DFT (LDA) run on O5Sb2Zn2 (P-3m1, no. 164), on the lattice of Cd2Sb2O5 (remark: doubtful) finished: density of states N(E) averaged over approximately EF ± 0.2 eV = 0.052 states/eV per atom
DFT (PBEsol) run on B31 nickel monosilicide, -1% biaxial strain in the (100) plane finished: density of states N(E) averaged over approximately EF ± 0.2 eV = 0.287 states/eV per atom
DFT (LDA) run on SSeTi (P3m1, no. 156) finished: density of states N(E) averaged over approximately EF ± 0.2 eV = 0.271 states/eV per atom, mean Fermi velocity ⟨vF⟩ = 3.719 10⁵ m/s
DFT (PBEsol) run on C2MoSi (P3m1, no. 156), +2.4% biaxial strain in the (10-10) plane finished: density of states N(E) averaged over approximately EF ± 0.2 eV = 0.405 states/eV per atom
DFT (LDA) run on Hf2Ti7 (Amm2) finished: density of states N(E) averaged over approximately EF ± 0.2 eV = 0.945 states/eV per atom
DFT (PBE) run on Al2CrFeGe2 (P-4m2, no. 115), +1% biaxial strain in the (100) plane finished: density of states N(E) averaged over approximately EF ± 0.2 eV = 0.430 states/eV per atom, spin polarization near EF = -31.77 %, largest local magnetic moment (spin contribution) = 1.730 Bohr magnetons
DFT (PBE) run on Ag6BiSn (Pmm2, no. 25) finished: density of states N(E) averaged over approximately EF ± 0.2 eV = 0.262 states/eV per atom
DFT (PBEsol) run on BaZr3 (Fm-3m, no. 225) (remark: doubtful) finished: density of states N(E) averaged over approximately EF ± 0.2 eV = 1.494 states/eV per atom, mean Fermi velocity ⟨vF⟩ = 2.341 10⁵ m/s
rSCAN run on CrMoC2 (R-3m), -2% biaxial strain in the (0001) plane finished: density of states N(E) averaged over approximately EF ± 0.2 eV = 0.454 states/eV per atom, mean Fermi velocity ⟨vF⟩ = 3.607 10⁵ m/s, spin polarization near EF = 31.67 %, largest local magnetic moment (spin contribution) = 2.280 Bohr magnetons, elastic strain energy = 12.70 meV atom⁻¹, average of the two in-plane principal stresses (tension taken as positive) = -10.61 GPa
optB88-vdW run on Os2Si2Th (I4/mmm, no. 139), +3% uniaxial strain along [001] finished: density of states N(E) averaged over approximately EF ± 0.2 eV = 0.559 states/eV per atom
DFT (PBEsol) run on Zn2Bi (I41/amd) finished: density of states N(E) averaged over approximately EF ± 0.2 eV = 0.434 states/eV per atom
DFT (PBEsol) run on Nb2S8TaV, freestanding sheet, +2.4% biaxial strain in its plane finished: density of states N(E) averaged over approximately EF ± 0.2 eV = 0.581 states/eV per atom, spin polarization near EF = 30.94 %, largest local magnetic moment (spin contribution) = 1.276 Bohr magnetons
DFT (PBE) run on TaWN2 (P-3m1) finished: density of states N(E) averaged over approximately EF ± 0.2 eV = 0.416 states/eV per atom, mean Fermi velocity ⟨vF⟩ = 5.912 10⁵ m/s
DFT (PBE) run on Ag2CuSn (P21/m), +3% biaxial strain in the (001) plane, other dimensions held finished: density of states N(E) averaged over approximately EF ± 0.2 eV = 0.265 states/eV per atom
optB88-vdW run on rocksalt niobium(IV) carbide (Fm-3m, no. 225), +2.4% biaxial strain in the (001) plane, other dimensions held finished: density of states N(E) averaged over approximately EF ± 0.2 eV = 0.407 states/eV per atom, mean Fermi velocity ⟨vF⟩ = 7.470 10⁵ m/s, elastic strain energy = 28.79 meV atom⁻¹, average of the two in-plane principal stresses (tension taken as positive) = 15.79 GPa
DFT (PBE) run on C2Pd3Ru3Sc2 (P-4m2, no. 115), on the lattice of Sc2Ru3Ni3C2 finished: density of states N(E) averaged over approximately EF ± 0.2 eV = 0.443 states/eV per atom
DFT (PBE) run on N2NbTa (P3m1, no. 156) finished: density of states N(E) averaged over approximately EF ± 0.2 eV = 0.249 states/eV per atom, mean Fermi velocity ⟨vF⟩ = 3.344 10⁵ m/s
DFT (PBEsol) run on InZn (Pm-3m, no. 221) finished: density of states N(E) averaged over approximately EF ± 0.2 eV = 0.403 states/eV per atom, mean Fermi velocity ⟨vF⟩ = 15.48 10⁵ m/s, second-order elastic constant C11 = 49.28 GPa, second-order elastic constant C12 = 55.59 GPa, second-order elastic constant C44 = 3.62 GPa
PW91 run on C3GeSn4 (P3m1, no. 156), +0.75% biaxial strain in the (11-20) plane finished: density of states N(E) averaged over approximately EF ± 0.2 eV = 0.253 states/eV per atom, elastic strain energy = 0.940 meV atom⁻¹, average of the two in-plane principal stresses (tension taken as positive) = 1.103 GPa
DFT (PBE) run on S4SnV, freestanding sheet finished: density of states N(E) averaged over approximately EF ± 0.2 eV = 0.423 states/eV per atom, spin polarization near EF = 61.54 %, largest local magnetic moment (spin contribution) = 0.747 Bohr magnetons
DFT (PBEsol) run on Ni3Cu3Sn2 (Pm) finished: density of states N(E) averaged over approximately EF ± 0.2 eV = 0.492 states/eV per atom
r2SCAN+rVV10 run on Ag2CuIn (P3m1, no. 156) finished: density of states N(E) averaged over approximately EF ± 0.2 eV = 0.275 states/eV per atom, mean Fermi velocity ⟨vF⟩ = 10.82 10⁵ m/s
DFT (LDA) run on Cl2P2SbV (P-6m2, no. 187) finished: density of states N(E) averaged over approximately EF ± 0.2 eV = 0.543 states/eV per atom
DFT (r2SCAN) run on As2Nb3P2Ta (Cm, no. 8), +1% biaxial strain in the (001) plane (remark: doubtful) finished: density of states N(E) averaged over approximately EF ± 0.2 eV = 0.150 states/eV per atom
DFT (PBE) run on LaO6Ru2Sb (R32, no. 155) finished: density of states N(E) averaged over approximately EF ± 0.2 eV = 0.538 states/eV per atom, spin polarization near EF = -65.47 %, largest local magnetic moment (spin contribution) = 0.717 Bohr magnetons
optB86b-vdW run on CGe2Si (P-4m2, no. 115), -2% biaxial strain in the (100) plane finished: density of states N(E) averaged over approximately EF ± 0.2 eV = 0.070 states/eV per atom, elastic strain energy = 9.920 meV atom⁻¹, average of the two in-plane principal stresses (tension taken as positive) = -4.851 GPa
DFT (PBEsol) run on NbTe4W (P-6m2, no. 187), +2% biaxial strain in the (0001) plane finished: density of states N(E) averaged over approximately EF ± 0.2 eV = 0.538 states/eV per atom
PW91 run on MoTaW2 (P4/mmm, no. 123), on the lattice of TiTaW2 finished: density of states N(E) averaged over approximately EF ± 0.2 eV = 0.390 states/eV per atom, mean Fermi velocity ⟨vF⟩ = 7.631 10⁵ m/s
DFT (r2SCAN) run on Ag2NiZn (P4/mmm, no. 123) finished: density of states N(E) averaged over approximately EF ± 0.2 eV = 0.283 states/eV per atom, mean Fermi velocity ⟨vF⟩ = 6.680 10⁵ m/s
DFT (PBE) run on AgNi4Zr (F-43m, no. 216) finished: density of states N(E) averaged over approximately EF ± 0.2 eV = 0.650 states/eV per atom
SCAN run on tin ditelluride (P-3m1, no. 164), on the lattice of PtTe2 finished: density of states N(E) averaged over approximately EF ± 0.2 eV = 0.379 states/eV per atom, mean Fermi velocity ⟨vF⟩ = 12.26 10⁵ m/s
DFT (LDA) run on Sc2ZrAs2Se2 (Pmmm), +4.5% biaxial strain in the (010) plane, other dimensions held finished: density of states N(E) averaged over approximately EF ± 0.2 eV = 0.472 states/eV per atom